* reduced-density amorphous InGaZnO4 (ρ = 5.24 g cm⁻³), O atom (bonded to 2 In and 2 Zn; 3.85 Å from the defect) at an O vacancy holding one H (charge -1; as H on metal; the missing O was bonded to 1 Ga and 2 Zn; nearest metals Zn at 1.6 Å, Ga at 1.7 Å, Zn at 2.1 Å, Zn at 2.8 Å and Zn at 3.7 Å): HSE06 on r²SCAN geometries (remark: such values missed their lab check; a learned potential made the glass; it may ionize in a larger cell; metals trap two of the electrons, and in HSE06 such forms are almost never as stable as charge +1; the sign means little, as η is near 1) ¹⁷O C_Q 1.43 MHz